Calculated properties

Boltzmann equation in r2SCAN+rVV10 gives Ga₄Na₃CsSb₁₆ (#6) a mean width of the phonons, as a share of their frequency, at 300 K by the Boltzmann equation in r2SCAN of 10.90 %. Boltzmann equation in r2SCAN predicts that Be₂W₂C₃ (#194) (temperature: 300) has a mean width of the phonons, as a share of their frequency, at 300 K by the Boltzmann equation in r2SCAN of 0.26 % and a share of the lattice thermal conductivity that is tunnelling between modes at 300 K by the Boltzmann equation in r2SCAN of 0.10 %. Boltzmann equation in r2SCAN predicts that IrY₂O₆ (#14) (temperature: 300, grain: 50) has a mean width of the phonons, as a share of their frequency, at 300 K by the Boltzmann equation in r2SCAN of 2.71 % and a share of the lattice thermal conductivity that is tunnelling between modes at 300 K by the Boltzmann equation in r2SCAN of 8.73 %. Boltzmann equation in r2SCAN gives Cr₂MgO₄ (#227) (temperature: 300) a mean width of the phonons, as a share of their frequency, at 300 K by the Boltzmann equation in r2SCAN of 0.45 % and a share of the lattice thermal conductivity that is tunnelling between modes at 300 K by the Boltzmann equation in r2SCAN of 1.40 %. Boltzmann equation in r2SCAN+rVV10 predicts that Tl2InGaTe4 (C2/c) has a mean width of the phonons, as a share of their frequency, at 300 K by the Boltzmann equation in r2SCAN of 13.99 %. Boltzmann equation in r2SCAN gives ZnGeAs₂ (#112) a mean width of the phonons, as a share of their frequency, at 300 K by the Boltzmann equation in r2SCAN of 0.71 %. Boltzmann equation in r2SCAN+rVV10 gives Mg₂NaK₃Si₂O₈ (#29) (temperature: 300) a mean width of the phonons, as a share of their frequency, at 300 K by the Boltzmann equation in r2SCAN of 7.30 % and a share of the lattice thermal conductivity that is tunnelling between modes at 300 K by the Boltzmann equation in r2SCAN of 77.00 %. Boltzmann equation in r2SCAN+rVV10 gives 2H-WSe₂ (#194) (temperature: 300) a mean width of the phonons, as a share of their frequency, at 300 K by the Boltzmann equation in r2SCAN of 0.20 % and a share of the lattice thermal conductivity that is tunnelling between modes at 300 K by the Boltzmann equation in r2SCAN of 0.00 %. Boltzmann equation in r2SCAN+rVV10 gives VS (P63/mmc) (temperature: 300) a mean width of the phonons, as a share of their frequency, at 300 K by the Boltzmann equation in r2SCAN of 0.80 % and a share of the lattice thermal conductivity that is tunnelling between modes at 300 K by the Boltzmann equation in r2SCAN of 0.00 %. Boltzmann equation in r2SCAN predicts that Ni₂GeO₄ (#227) (temperature: 300) has a mean width of the phonons, as a share of their frequency, at 300 K by the Boltzmann equation in r2SCAN of 0.93 % and a share of the lattice thermal conductivity that is tunnelling between modes at 300 K by the Boltzmann equation in r2SCAN of 1.59 %. Boltzmann equation in r2SCAN gives ThZnN₂ (#166) (temperature: 300) a mean width of the phonons, as a share of their frequency, at 300 K by the Boltzmann equation in r2SCAN of 1.54 % and a share of the lattice thermal conductivity that is tunnelling between modes at 300 K by the Boltzmann equation in r2SCAN of 0.52 %. Boltzmann equation in r2SCAN predicts that NiBiO₃ (#14) (temperature: 300) has a mean width of the phonons, as a share of their frequency, at 300 K by the Boltzmann equation in r2SCAN of 3.28 % and a share of the lattice thermal conductivity that is tunnelling between modes at 300 K by the Boltzmann equation in r2SCAN of 36.84 %. Boltzmann equation in r2SCAN predicts that In₁₆O₁₇ (#8) (temperature: 300) has a mean width of the phonons, as a share of their frequency, at 300 K by the Boltzmann equation in r2SCAN of 7.93 % and a share of the lattice thermal conductivity that is tunnelling between modes at 300 K by the Boltzmann equation in r2SCAN of 30.64 %. Boltzmann equation in r2SCAN predicts that SnRb₄O₄ (#218) has a mean width of the phonons, as a share of their frequency, at 300 K by the Boltzmann equation in r2SCAN of 9.80 %. Boltzmann equation in r2SCAN predicts that Mg2Mn(CN2)3 (P-3m1) (temperature: 300) has a mean width of the phonons, as a share of their frequency, at 300 K by the Boltzmann equation in r2SCAN of 1.60 % and a share of the lattice thermal conductivity that is tunnelling between modes at 300 K by the Boltzmann equation in r2SCAN of 5.00 %. Boltzmann equation in r2SCAN gives NbSiO₄ (#141) (temperature: 300) a mean width of the phonons, as a share of their frequency, at 300 K by the Boltzmann equation in r2SCAN of 1.05 % and a share of the lattice thermal conductivity that is tunnelling between modes at 300 K by the Boltzmann equation in r2SCAN of 2.05 %. Boltzmann equation in r2SCAN predicts that Pt₃MnO₈ (#166) (temperature: 300) has a mean width of the phonons, as a share of their frequency, at 300 K by the Boltzmann equation in r2SCAN of 0.25 % and a share of the lattice thermal conductivity that is tunnelling between modes at 300 K by the Boltzmann equation in r2SCAN of 0.46 %. Boltzmann equation in r2SCAN predicts that RbNaMgBr2Cl2 (P21/c) has a mean width of the phonons, as a share of their frequency, at 300 K by the Boltzmann equation in r2SCAN of 14.57 %. Boltzmann equation in r2SCAN+rVV10 predicts that InGe₂As (#25) (temperature: 300) has a mean width of the phonons, as a share of their frequency, at 300 K by the Boltzmann equation in r2SCAN of 0.74 % and a share of the lattice thermal conductivity that is tunnelling between modes at 300 K by the Boltzmann equation in r2SCAN of 1.16 %. Boltzmann equation in r2SCAN predicts that chalcopyrite SnCdAs₂ (temperature: 300) has a mean width of the phonons, as a share of their frequency, at 300 K by the Boltzmann equation in r2SCAN of 1.33 % and a share of the lattice thermal conductivity that is tunnelling between modes at 300 K by the Boltzmann equation in r2SCAN of 1.42 %. Boltzmann equation in r2SCAN predicts that SrTeO3 (C2/m) (temperature: 300, grain: 20) has a mean width of the phonons, as a share of their frequency, at 300 K by the Boltzmann equation in r2SCAN of 4.11 % and a share of the lattice thermal conductivity that is tunnelling between modes at 300 K by the Boltzmann equation in r2SCAN of 37.63 %. Boltzmann equation in r2SCAN predicts that VMnPbO₅ (#55) (temperature: 300) has a mean width of the phonons, as a share of their frequency, at 300 K by the Boltzmann equation in r2SCAN of 3.99 % and a share of the lattice thermal conductivity that is tunnelling between modes at 300 K by the Boltzmann equation in r2SCAN of 26.25 %. Boltzmann equation in r2SCAN predicts that ZrVB₂O₆ (#148) (temperature: 300) has a mean width of the phonons, as a share of their frequency, at 300 K by the Boltzmann equation in r2SCAN of 1.04 % and a share of the lattice thermal conductivity that is tunnelling between modes at 300 K by the Boltzmann equation in r2SCAN of 2.25 %. Boltzmann equation in r2SCAN gives K₂B₂S₅ (#41) (remark: relaxed again to an a axis 6% shorter than its try's) a mean width of the phonons, as a share of their frequency, at 300 K by the Boltzmann equation in r2SCAN of 11.12 %.